First-principles data

dissociation of adsorbed cyclo[C(CH3)(O)CHCHCHCH] into cyclo[C(CH3)(O)CHCCHCH]* and H* on Rh(100) | rev-vdW-DF2 (remark: not checked against measurements) | surface reaction energy ΔE, each adsorbate in its own cell 0.45 eV